First-principles data

gaseous MoO(OSiH2OSiH2OH)Cl3 by ωB97X-D3(BJ) -> dipole moment μ 3.49 D